{"formula": "wurtzite MnO", "xc": "hybrid DFT (HSE06)", "largest atomic moment [μB]": 4.02, "magnetisation [T]": 0.00, "lead of parallel spins over the best other order [meV per magnetic atom]": -167, "measured": "MnO (Fm-3m): ordered moment 5 μB (for Mn, neutron diffraction)"}
{"formula": "OsAsTe", "sg": "P21, monoclinic", "xc": "DFT (r2SCAN)", "density [g/cm³]": 10.82, "energy above competing phases [meV/atom]": 85, "cohesive energy [eV/atom]": 4.61, "measured": "OsAsTe (arsenopyrite type, P21/c): density 10.99 g/cm³ (298 K, X-ray density)"}
{"formula": "Cs2Tl3I5Br2", "sg": "Amm2, orthorhombic", "xc": "r²SCAN+rVV10", "density [g/cm³]": 5.32, "energy above competing phases [meV/atom]": 31, "cohesive energy [eV/atom]": 2.60}
{"formula": "EuO(OH)", "sg": "Pmn21", "xc": "r²SCAN+rVV10", "volume [Å³ per atom]": 11.5}